Simulation summary

[r²SCAN] Sr3SnSeS3 (Pm-3m): shear modulus of elasticity = 31 GPa, elastic modulus = 78 GPa